| Compound | Symmetry | Case | Theory | Remark | Result |
|---|---|---|---|---|---|
| polar orthorhombic (Pca21) HfO2 with Sr on 3.12% of the cation sites and compensating vacancies on 1.56% of the O sites | - | biaxially strained (+1%) (001) film, single Hf31SrO63 SQS, coherent polarization reversal by exchange of the polar and nonpolar spacer layers | r²SCAN+rVV10 | this method missed its lab check; real films switch at far lower fields | E_c,int from the path's maximum slope, forward direction 19.0 MV/cm; intrinsic switching field from the maximum slope of the energy path, backward 13.4 MV/cm |
| Cu | Fm-3m | Mo migration by the vacancy mechanism, on Cu's site, paired with a vacancy of Cu | RPBE on r²SCAN geometries | the same calculation in r2SCAN missed its lab check on differences between solutes | diffusion activation energy at the equilibrium vacancy concentration 1.82 eV; activation energy of diffusion at a fixed vacancy concentration 0.86 eV |
| amorphous WO3 slab model of tungsten native oxide with 4.1 OH/nm² relative to an amorphous SiO2 slab with 4.1 OH/nm² | - | initial uptake of MoCl5 after the inhibitor bis(dimethylamino)dimethylsilane (100 Pa; a full layer wherever it stays), p_precursor = 10 Pa | transition-state theory on HSE06-D3(BJ)//r²SCAN+rVV10 (no better than guessing on published processes) | r2SCAN+rVV10 missed its lab check on sticking probabilities; first steps on ideal surfaces, not a film's selectivity; one patch of a glass that a learned potential made; the slab has a lower form; this approach missed its lab check on selectivity; uptake on oxidised W may be too high | log₁₀ of the uptake selectivity ratio, oxidized W over SiO2, at 250 °C 8.6 |
| amorphous In-Ga-Zn oxide (In:Ga:Zn = 1:3:6) | - | Zn atom (bonded to 4 O at 1.92 to 2.13 Å), defect-free, quenched sample 4 | r²SCAN with semicore states | such values missed their lab check; a learned potential made the glass | zinc-67 quadrupolar coupling C_Q 38.8 MHz |
| the aqueous cleavage of the Si-N bond of Si(NH2)2(OH)-N(SiH3)2 (a cluster model of silicon nitride) by F⁻ | - | 3 further explicit waters, etchant at 1 mol/L, associative path | PBE0-D3(BJ)/SMD//B3LYP-D4 | this method missed its lab check; ωB97M-V's Si-N barriers are far below those from measured etch rates | ΔG‡(25 °C, largest rise from reactants or any earlier minimum) 84.8 kJ/mol; log10 of the Eyring rate constant per bond (s⁻¹) at 25 °C and 1 M etchant -2.1 |
| pair of neutral C and Tl atoms in vacuum | - | lowest electronic state obtained, classical binary collision, repulsive part of the potential only, energy in the centre-of-mass frame | scalar-relativistic LDA | not checked against measurements | σ_MT(E = 100 eV) 2.89 Å²; σ_MT(E = 300 eV) 1.72 Å²; σ_MT(E = 1000 eV) 0.867 Å²; σ_MT(E = 3000 eV) 0.402 Å² |
| gas-phase dissociation Rh(MeCp)(CO)⁺ → Rh(CO)⁺ + MeCp | - | - | ωB97M-V//ωB97X-D3(BJ) | not checked against measurements | dissociation energy at 0 K 3.93 eV |
| Ag2Te2O7 | Imma | at the r2SCAN equilibrium geometry, lattice constants ordered a < c < b | r²SCAN with spin–orbit coupling + Boltzmann transport with a constant mean free path | the same calculation in r2SCAN missed its lab check; its Fermi surface is small, so slight doping could change this greatly; it has a gap, or nearly one, in some functional, so may be no metal; so anisotropic that a polycrystal's value can lie far from the mean | low-field Hall coefficient R_0 for H ∥ a at T = 295 K -68.0 ×10⁻¹⁰ m³/C; ordinary low-field Hall coefficient R_H for B ∥ b at 295 K (negative for electrons) -99.8 ×10⁻¹⁰ m³/C; ordinary Hall coefficient R_0 in the low-field limit (T = 295 K, H ∥ c, negative for electrons) -170 ×10⁻¹⁰ m³/C; ordinary ⟨R_H⟩ (295 K, B → 0, orientation average) -112 ×10⁻¹⁰ m³/C |
| the aqueous cleavage of the Si-Si bond of SiH2(SiH3)-SiH3 (a cluster model of silicon) by water | - | 3 further explicit waters, in pure water, direct path with no adduct | ωB97M-V/SMD//B3LYP-D4 | this method missed its lab check | E_el(reactant complex) − E_el(separated reactants) -18.6 kJ/mol; electronic energy of the transition state relative to the separated reactants (Si-O forms, Si-Si breaks and 4 H transfers) 96.7 kJ/mol; electronic energy of the product complex relative to the isolated reactants -79.6 kJ/mol |
| a-Al2O3 slab with 7.2 surface OH per nm² | - | reaction O-H* + Mo(NMe2)4 → O-Mo(NMe2)3* + HNMe2 (Mo(NMe2)4 = tetrakis(dimethylamido)molybdenum) at a full inhibitor layer of bis(dimethylamino)dimethylsilane (bound by SiMe2(NMe2)2 + H* → SiC4H12N* + C2H7N; 1.8 per nm²), less one molecule per cell,, 1.11 nm² supercell, gas pressure 10 Pa | transition-state theory on r²SCAN+rVV10 | not checked against measurements; an unconfirmed saddle; its electronic state is in doubt; one patch of a glass that a learned potential made; the slab has a lower form; with estimated vibrations | log10(net TOF / s⁻¹) at 150 °C, without competing reactions 3.9; log10(net TOF / s⁻¹) at 250 °C, without competing reactions 2.2; log10(net TOF / s⁻¹) at 350 °C, without competing reactions 0.8 |
| vacuum-separated Hf0.5Zr0.5O2 (011) slab containing 8 cation planes and constructed from the non-centrosymmetric orthorhombic structure (space group Pca2_1) | - | polar axis c, Hf and Zr in alternate planes, at +3% biaxial strain, with 1 × (OH⁻ added on the positive face and H⁺ added on the negative face) per 40 Å² cell | r²SCAN+rVV10 | not checked against measurements; sensitive to the arrangement of H | vacuum level difference between the polar faces (positive minus negative) 1.76 eV |
| dissociative (e,2e) reaction of gas-phase HfH2Cl2 leading to neutral HfH2Cl and the Cl⁺ ion | - | - | r²SCAN-D4//ωB97X-D3(BJ) | not checked against measurements | thermodynamic threshold (T = 0 K) 18.57 eV |